Computed values

Crystal & Space group & System & observed & Functional & E$_f$ [eV per atom] \\
\hline
Rb$_2$NaLiCa$_4$I$_{12}$ & C2/m & - & - & DFT (r2SCAN) & -1.7 \\
V$_3$Re$_4$N$_5$ & P$\bar{6}$m2 & - & - & DFT (r2SCAN) & -0.7 \\
BeGa$_2$O$_4$ & R$\bar{3}$ & - & - & hybrid DFT (HSE06) & -2.2 \\
RbNbB$_2$O$_6$ & Pna2$_1$ & - & - & DFT (r2SCAN) & -2.7 \\
Ta21O25 & Cmmm & - & - & DFT (r2SCAN) & -2.3 \\
MgTa$_2$O$_6$ & P$\bar{3}$1m & - & - & DFT (r2SCAN) & -3.1 \\
Ag$_5$Ta$_4$O$_{12}$ & F$\bar{4}$3m & - & - & DFT (r2SCAN) & -2.0 \\
RbGeB$_3$O$_7$ & Pna2$_1$ & - & - & DFT (r2SCAN) & -2.4 \\
GdAgCd10O8S4 & P1 & - & - & DFT (r2SCAN) & -1.2 \\
CsSc$_3$Zr$_4$N$_8$ & P2/m & - & - & r²SCAN+rVV10 & -1.9 \\
BaLaY$_2$Pt$_4$ & Pmmn & - & - & DFT (r2SCAN) & -1.2 \\
Ga$_{16}$Ge$_{15}$As$_8$Te$_8$ & P3m1 & - & - & DFT (r2SCAN) & -0.2 \\
α-SeO$_2$ & - & - & formation enthalpy = -53.9 kcal/mol (298 K) & r²SCAN+rVV10 & -0.8 \\
FeRuGa$_6$ & Cmmm & - & - & DFT (r2SCAN) & -0.2 \\
Sr9In2As6Te3 & Pmmn & - & - & r²SCAN+rVV10 & -1.4 \\
W$_2$CoSn & I4/mmm & - & - & DFT (r2SCAN) & 0.2 \\
RhTeBr & Pmmn & - & - & r²SCAN+rVV10 & -0.5 \\
Pd3AuNb2Te12 & C2/m & - & - & r²SCAN+rVV10 & -0.3 \\
Mg$_3$Ni(O$_2$)$_4$ & R$\bar{3}$ & - & - & r²SCAN+U & -1.7 \\
Li$_3$Pd$_2$ & I4/mmm & - & - & r²SCAN+D4 & -0.3 \\
Ta$_3$InB$_3$ & Cmcm & - & - & DFT (r2SCAN) & -0.6 \\
NiHg3 & Cmme & - & - & DFT (r2SCAN) & 0.0 \\
Na$_2$Ba$_5$Pt$_4$Zn$_4$C$_{12}$ & P$\bar{3}$m1 & spin polarisation off & - & r²SCAN+rVV10 & -0.3 \\
KNaLa2Ag(BO3)3 & Ima2 & - & - & DFT (r2SCAN) & -2.7 \\
Li$_7$V$_8$B$_{18}$F$_2$ & P$\bar{3}$m1 & - & - & DFT (r2SCAN) & -0.9 \\
MgAl2SiP4 & Pmn21 & - & - & r²SCAN+rVV10 & -0.6 \\
TiFe40Zn7 & P-42m & - & - & DFT (r2SCAN) & 0.0 \\
β-Ga$_2$O$_3$ & - & - & formation enthalpy = -2.22 eV/atom & hybrid DFT (HSE06) & -2.0 \\
BaScO$_2$F & P4/mmm & - & - & DFT (r2SCAN) & -3.7 \\
Rh$_2$In$_3$As & Fmm2 & - & - & DFT (r2SCAN) & -0.4 \\
AcCuAs$_2$ & Imm2 & - & - & r²SCAN+rVV10 & -1.0 \\
Cu$_2$HfI$_6$ & P2$_1$/c & - & - & r²SCAN+rVV10 & -0.7 \\